ωB97X-D3(BJ) run on gaseous IrCp(PH3)⁺, doublet, cation of: (cyclopentadienyl)(phosphine)iridium finished: zero-point energy = 3.081 eV
ωB97X-D3(BJ) run on gaseous SnH2(AsH3)⁻, doublet, anion of: (arsine)dihydridotin finished: zero-point energy = 0.892 eV, lowest harmonic wavenumber = 55 cm-1, highest harmonic wavenumber = 2280 cm-1
ωB97X-D3(BJ) run on gaseous Ru(allyl)Br(CO)3⁺, doublet, cation of: (allyl)bromotricarbonylruthenium finished: zero-point energy = 2.697 eV
ωB97X-D3(BJ) run on gaseous FeCpH(CO)2, name: dicarbonyl(cyclopentadienyl)hydridoiron finished: zero-point energy = 3.043 eV